1. H interstitial in an amorphous In-Ga mixed oxide (In:Ga = 3:1 by moles of metal), charge -1, with H bonded to In at 1.83 Å, In at 1.97 Å, and 2.40 Å from the nearest O: DFT (r2SCAN) (remark: a learned potential made the glass; this method's wavenumbers just missed their lab check) highest harmonic wavenumber of H 1509 cm-1, Bader charge of H -0.45 e
2. H interstitial in an amorphous Ga-Zn mixed oxide (Ga:Zn = 1:2 by moles of metal), charge -1, with H bonded to Zn at 1.64 Å, Zn at 1.79 Å, and 2.46 Å from the nearest O: DFT (r2SCAN) (remark: a learned potential made the glass; this method's wavenumbers just missed their lab check) highest harmonic wavenumber of H 1552 cm-1, Bader charge of H -0.45 e
3. H_O (one H on an O site) in amorphous InGaZnO<sub>4</sub>, charge -1, with H bonded to In at 1.82 Å, In at 2.16 Å, and 2.61 Å from the nearest O: DFT (r2SCAN) (remark: a learned potential made the glass; this method's wavenumbers just missed their lab check) highest harmonic wavenumber of H 1435 cm-1, Bader charge of H -0.43 e
4. H_i defect in amorphous In-Ga-Zn oxide, cation ratio In:Ga:Zn = 5:1:3, charge -1, with H bonded to Zn at 1.62 Å, In at 1.89 Å, and 2.71 Å from the nearest O: DFT (r2SCAN) (remark: a learned potential made the glass; this method's wavenumbers just missed their lab check) highest harmonic wavenumber of H 1788 cm-1, Bader charge of H -0.43 e
5. O vacancy with one H inside, in amorphous InZnO (cation ratio In:Zn = 1:3), charge +1, with H bonded to Zn at 1.77 Å, In at 1.87 Å, and 2.55 Å from the nearest O: DFT (r2SCAN) (remark: a learned potential made the glass; this method's wavenumbers just missed their lab check) highest harmonic wavenumber of H 1426 cm-1, Bader charge of H -0.46 e
6. an O vacancy holding one H in amorphous In-Ga-Zn oxide (In:Ga:Zn = 2:1:3), charge +1, with H bonded to Zn at 1.66 Å, Zn at 1.72 Å, and 2.77 Å from the nearest O: DFT (r2SCAN) (remark: a learned potential made the glass; this method's wavenumbers just missed their lab check) highest harmonic wavenumber of H 1484 cm-1, Bader charge of H -0.43 e
7. H interstitial in an amorphous In-Ga mixed oxide (In:Ga = 2:1 by moles of metal), charge -1, with H bonded to In at 1.89 Å, In at 1.97 Å, In at 2.28 Å, and 2.36 Å from the nearest O: DFT (r2SCAN) (remark: a learned potential made the glass; this method's wavenumbers just missed their lab check) highest harmonic wavenumber of H 1328 cm-1, Bader charge of H -0.44 e
8. interstitial H in amorphous Ga-Zn oxide (Ga:Zn = 1:5), charge -1, with H bonded to Zn at 1.62 Å, Zn at 1.76 Å, and 2.61 Å from the nearest O: DFT (r2SCAN) (remark: a learned potential made the glass; this method's wavenumbers just missed their lab check) highest harmonic wavenumber of H 1732 cm-1, Bader charge of H -0.42 e
9. interstitial H in amorphous In-Ga oxide (In:Ga = 1:1), charge -1, with H bonded to In at 1.80 Å, In at 2.02 Å, and 2.62 Å from the nearest O: DFT (r2SCAN) (remark: a learned potential made the glass; this method's wavenumbers just missed their lab check) highest harmonic wavenumber of H 1678 cm-1, Bader charge of H -0.44 e
10. interstitial H in amorphous In-Ga-Zn oxide (In:Ga:Zn = 3:1:2), charge -1, with H bonded to Zn at 1.72 Å, In at 1.82 Å, and 2.58 Å from the nearest O: DFT (r2SCAN) (remark: a learned potential made the glass; this method's wavenumbers just missed their lab check) highest harmonic wavenumber of H 1667 cm-1, Bader charge of H -0.44 e
11. H interstitial in an amorphous In-Zn mixed oxide (In:Zn = 1:1 by moles of metal), charge -1, with H bonded to Zn at 1.66 Å, In at 1.88 Å, and 2.62 Å from the nearest O: DFT (r2SCAN) (remark: a learned potential made the glass; this method's wavenumbers just missed their lab check) highest harmonic wavenumber of H 1602 cm-1, Bader charge of H -0.43 e
12. substitutional hydrogen on an oxygen site, H_O, in amorphous indium gallium zinc oxide (In:Ga:Zn = 4:2:3), charge -1, with H bonded to Zn at 1.64 Å, Zn at 1.89 Å, and 2.58 Å from the nearest O: DFT (r2SCAN) (remark: a learned potential made the glass; this method's wavenumbers just missed their lab check) highest harmonic wavenumber of H 1470 cm-1, Bader charge of H -0.48 e
13. interstitial H in amorphous In-Ga-Zn oxide (In:Ga:Zn = 2:1:1), charge -1, with H bonded to Zn at 1.64 Å, In at 1.98 Å, In at 2.44 Å, and 2.54 Å from the nearest O: DFT (r2SCAN) (remark: a learned potential made the glass; this method's wavenumbers just missed their lab check) highest harmonic wavenumber of H 1560 cm-1, Bader charge of H -0.45 e
14. H_i defect in amorphous In-Ga-Zn oxide, cation ratio In:Ga:Zn = 1:3:2, charge -1, with H bonded to Zn at 1.76 Å, In at 1.83 Å, and 2.40 Å from the nearest O: DFT (r2SCAN) (remark: a learned potential made the glass; this method's wavenumbers just missed their lab check) highest harmonic wavenumber of H 1612 cm-1, Bader charge of H -0.45 e
15. interstitial H in amorphous In-Zn oxide (In:Zn = 1:5), charge -1, with H bonded to Zn at 1.66 Å, Zn at 1.92 Å, and 2.45 Å from the nearest O: DFT (r2SCAN) (remark: a learned potential made the glass; this method's wavenumbers just missed their lab check) highest harmonic wavenumber of H 1473 cm-1, Bader charge of H -0.46 e
16. an O vacancy holding one H in amorphous In-Ga-Zn oxide (In:Ga:Zn = 4:1:1), charge -1, with H bonded to In at 1.98 Å, In at 2.01 Å, In at 2.12 Å, and 2.39 Å from the nearest O: DFT (r2SCAN) (remark: a learned potential made the glass; this method's wavenumbers just missed their lab check) highest harmonic wavenumber of H 1242 cm-1, Bader charge of H -0.51 e
17. H interstitial in an amorphous Ga-Zn mixed oxide (Ga:Zn = 2:1 by moles of metal), charge -1, with H bonded to Ga at 1.55 Å, and 2.68 Å from the nearest O: DFT (r2SCAN) (remark: a learned potential made the glass; this method's wavenumbers just missed their lab check) highest harmonic wavenumber of H 1935 cm-1, Bader charge of H -0.38 e
18. H_i defect in amorphous In-Ga-Zn oxide, cation ratio In:Ga:Zn = 10:1:1, charge -1, with H bonded to In at 1.82 Å, In at 2.15 Å, and 2.75 Å from the nearest O: DFT (r2SCAN) (remark: a learned potential made the glass; this method's wavenumbers just missed their lab check) highest harmonic wavenumber of H 1492 cm-1, Bader charge of H -0.46 e
19. an O vacancy holding one H in amorphous In-Ga-Zn oxide (In:Ga:Zn = 1:3:6), charge +1, with H bonded to Zn at 1.58 Å, Zn at 1.75 Å, and 2.57 Å from the nearest O: DFT (r2SCAN) (remark: a learned potential made the glass; this method's wavenumbers just missed their lab check) highest harmonic wavenumber of H 1744 cm-1, Bader charge of H -0.41 e
20. interstitial H in amorphous In-Ga-Zn oxide (In:Ga:Zn = 2:3:1), charge -1, with H bonded to Ga at 1.67 Å, In at 1.88 Å, and 2.36 Å from the nearest O: DFT (r2SCAN) (remark: a learned potential made the glass; this method's wavenumbers just missed their lab check) highest harmonic wavenumber of H 1670 cm-1, Bader charge of H -0.46 e
21. substitutional hydrogen on an oxygen site, H_O, in amorphous indium gallium zinc oxide (In:Ga:Zn = 1:1:2), charge -1, with H bonded to Zn at 1.64 Å, Ga at 2.02 Å, and 2.39 Å from the nearest O: DFT (r2SCAN) (remark: a learned potential made the glass; this method's wavenumbers just missed their lab check) highest harmonic wavenumber of H 1600 cm-1, Bader charge of H -0.49 e
22. O vacancy with one H inside, in amorphous InGaO (cation ratio In:Ga = 1:5), charge -1, with H bonded to Ga at 1.69 Å, In at 1.92 Å, and 2.55 Å from the nearest O: DFT (r2SCAN) (remark: a learned potential made the glass; this method's wavenumbers just missed their lab check) highest harmonic wavenumber of H 1538 cm-1, Bader charge of H -0.45 e
23. substitutional hydrogen on an oxygen site, H_O, in amorphous indium gallium zinc oxide (In:Ga:Zn = 1:2:1), charge +1, with H bonded to In at 1.88 Å, In at 2.08 Å, and 2.77 Å from the nearest O: DFT (r2SCAN) (remark: a learned potential made the glass; this method's wavenumbers just missed their lab check) highest harmonic wavenumber of H 1390 cm-1, Bader charge of H -0.46 e
24. H interstitial in an amorphous In-Zn mixed oxide (In:Zn = 5:1 by moles of metal), charge -1, with H bonded to In at 1.87 Å, In at 2.03 Å, and 2.63 Å from the nearest O: DFT (r2SCAN) (remark: a learned potential made the glass; this method's wavenumbers just missed their lab check) highest harmonic wavenumber of H 1365 cm-1, Bader charge of H -0.46 e
25. H_i defect in amorphous In-Ga-Zn oxide, cation ratio In:Ga:Zn = 3:2:1, charge -1, with H bonded to Ga at 1.59 Å, In at 2.27 Å, and 2.34 Å from the nearest O: DFT (r2SCAN) (remark: a learned potential made the glass; this method's wavenumbers just missed their lab check) highest harmonic wavenumber of H 1802 cm-1, Bader charge of H -0.45 e
26. O vacancy with one H inside, in amorphous InZnO (cation ratio In:Zn = 2:1), charge -1, with H bonded to In at 1.76 Å, Zn at 1.84 Å, and 2.27 Å from the nearest O: DFT (r2SCAN) (remark: a learned potential made the glass; this method's wavenumbers just missed their lab check) highest harmonic wavenumber of H 1717 cm-1, Bader charge of H -0.45 e
27. H_i defect in amorphous In-Ga-Zn oxide, cation ratio In:Ga:Zn = 2:2:1, charge -1, with H bonded to In at 1.76 Å, In at 2.02 Å, and 2.27 Å from the nearest O: DFT (r2SCAN) (remark: a learned potential made the glass; this method's wavenumbers just missed their lab check) highest harmonic wavenumber of H 1754 cm-1, Bader charge of H -0.41 e